Computed values

antipolar Pbca Hf0.5Zr0.5O2 (001) slab in vacuum (6 cation layers), 10.0 x 5.2 x 5.1 Å reference cell for hkl, interleaved Hf and Zr planes, top and bottom surfaces each with 2 H2O adsorbed per 53 Å² cell by PBEsol on r²SCAN+rVV10 geometries (remark: the same calculation in r2SCAN+rVV10 missed its lab check; the bare film is only metastable) → energy change from the bare film (per H2O taken up, negative if favorable) -2.162 eV
slab model of the orthorhombic Pca21 ZrO2 (101) surface (free-standing, 4 cation layers), polar c axis, OH⁻ groups added to the positive face and H⁺ ions to the negative face, 1 of each per 37 Å² surface cell by r²SCAN on r²SCAN+rVV10 geometries (remark: not checked against measurements; the bare film is only metastable) → energy change from the bare film (per pair of charges put on the faces, taking up H2O, negative if favorable) -2.593 eV